DFT results

| compound | symmetry | case | experiment | functional | remark | result |
|---|---|---|---|---|---|---|
| CsCuClI | Cmcm | - | - | MACE-MPA-0 (machine-learned potential) | - | formation energy -1.15 eV per atom |
| LaNaOS | P4/nmm | - | - | SevenNet-l3i5 (machine-learned potential) | - | elastic constant C44 21.67 GPa; Poisson's ratio (Hill average) 0.297; longitudinal speed of sound in a polycrystal 4.855 km/s; transverse speed of sound in a polycrystal 2.608 km/s; elastic Debye temperature 319.3 K |
| CsK2Bi | Fm-3m | - | - | DFT-PBEsol | - | theoretical band gap 0.46 eV |
| AgCuMn2O4 | P-6m2 | - | - | DFT-r2SCAN | not the ground state | lowest optical phonon at the zone centre (negative if imaginary) -68.11 cm⁻¹ |
| hcp In | P6_3/mmc | - | - | DFT-r2SCAN | - | lowest optical phonon at the zone centre (negative if imaginary) 22.15 cm⁻¹ |
| TiSi3C4 | P3m1 | - | - | mBEEF | - | hole mass (harmonic mean over directions) 0.708 m_e |
| AlBNP | Pmm2 | +2.4% uniaxial strain along [001], other dimensions held | - | OFR2 | - | density of states within about 0.2 eV of the Fermi level 0.181 states/eV per atom; mean Fermi velocity 7.852 10⁵ m/s; energy relative to the unstrained cell 5.003 meV/atom; uniaxial stress, positive in tension 6.085 GPa |
| BaRh2Cu3 | P6/mmm | - | - | DFT-HSE06 | - | theoretical band gap 0.00 eV |
| ZrNbWN3 | P-3m1 | - | - | optB86b-vdW | - | density of states within about 0.4 eV of the Fermi level 0.386 states/eV per atom |
| Cu2SiO4 | I-42d | -0.8% (001) biaxial strain | - | HSE03 | - | magnetic moment 0.29 μB per atom |
| KCuO | I4/mmm | +3% (001) biaxial strain | - | DFT-HSE06 | - | strain normal to the (001) plane -1.818 % |
| RaBaSe2 | R-3m | - | - | PET-MAD-S 1.6 (machine-learned potential) | without LO-TO splitting | highest zone-center phonon 139 cm⁻¹ |
| Be3Zn3S4Te2 | P3m1 | - | - | PET-OMat-S (machine-learned potential) | - | elastic constant C44 29.92 GPa; Poisson's ratio (Hill average) 0.265; longitudinal speed of sound in a polycrystal 5.183 km/s; transverse speed of sound in a polycrystal 2.929 km/s; elastic Debye temperature 356.9 K |
| Sr4Sb2O | I4mm | - | - | DFT (LDA) | doubtful: it includes the strain energy of another functional's geometry | formation energy -1.73 eV per atom |
| Sn2SeTe | P4/nmm | - | - | PET-OMat-S (machine-learned potential) | - | formation energy -0.35 eV per atom |
| Ag2GaBSSe3 | P1 | -1% (001) biaxial strain | - | DFT-r2SCAN | - | lattice constant a 5.672 Å; lattice constant b 5.848 Å; lattice constant c 6.471 Å; density 5.614 g/cm³; mean distance to the nearest neighbour 2.182 Å; shortest distance from Ag to its first shell of neighbours 2.474 Å |
| VGa | Cmcm | on the lattice of TaGa | - | DFT-r2SCAN | without LO-TO splitting | highest zone-center phonon 258 cm⁻¹ |
| SrTaNO2 | P4mm | keeping the BaTaNO2 lattice | unstrained SrTaNO2 (I4/mcm): band gap 2.1 eV | DD-r2SCANH | - | theoretical band gap 3.29 eV |
| Pt5Au | P4/mmm | +1.2% biaxial strain in the (001) plane | - | WC | - | density of states within about 0.2 eV of the Fermi level 1.505 states/eV per atom |
| CaZnSi | P63/mmc | - | - | DFT (LDA) | - | density of states within about 0.2 eV of the Fermi level 0.201 states/eV per atom |
| CsNaOsO4 | I-4 | -1% (100) biaxial strain | - | MGGAC | - | theoretical band gap 1.75 eV |
| MoAu | Cmme | - | - | PBEsol+DMFT | - | largest lasting moment of a d shell in the paramagnet 0.068 μB; largest instantaneous moment of a d shell 1.763 μB; mass enhancement of the quasiparticles 1.097 |
| BaRh6Si4 | P-6m2 | - | - | DFT-r2SCAN | - | density 8.670 g/cm³; mean distance to the nearest neighbour 2.535 Å; lattice constant a 7.103 Å; lattice constant c 3.801 Å; mean distance from the Ba site to its 12 nearest neighbours 3.161 Å |
| Rb3KBr4F4 | Amm2 | - | - | SevenNet-0 (machine-learned potential) | - | volume 27.9 Å³ per atom |